compound	symmetry	system	functional	average DOS within approximately ±0.4 eV of the Fermi level [states/eV per atom]
RhMoZr₂	P4/mmm, #123	neutral rhodium vacancy, supercell of 32 atoms	HSE06	0.664